## Cs2Mg4SiSb2 (I4/mmm)
DFT (r2SCAN) results
computed least direct gap: 0.88 eV

## KTlMnO4 (P-3m1)
DFT (r2SCAN) results
magnetic moment: 0.14 μB per atom

## Cu5Se2S10 (P2/m)
r2SCAN+rVV10 results
formation energy: -0.15 eV per atom

## CsAu3S2 (P-3m1)
hybrid DFT (HSE06) results
computed least direct gap: 2.70 eV

## Na3AuO (Pm-3m)
DFT (r2SCAN) results
computed band gap: 1.36 eV

## K2PdBr4 (I4/mmm)
r2SCAN+rVV10 results
magnetic moment: 0.00 μB per atom

## Cs2K2V3F10 (C2/m)
r2SCAN+U results
magnetic moment: 0.00 μB per atom

## Mn2VOF5 (Pmn21)
r2SCAN+U results
density: 4.02 g/cm³
energy above competing phases: 52 meV/atom

## AgHgBr3 (Cc)
r2SCAN+rVV10 results
formation energy: -0.46 eV per atom

## LiUN2 (P-3m1)
DFT (r2SCAN) results
density: 7.80 g/cm³
energy above competing phases: 128 meV/atom
cohesive energy: 5.45 eV/atom

## C49 TiSi2 (Cmcm)
DFT (PBE) results
magnetic moment: 0.00 μB per atom

## CsCl-type YCd
DFT (r2SCAN) results
density: 6.40 g/cm³
cohesive energy: 2.99 eV/atom
states at Fermi level: 0.82 per eV per atom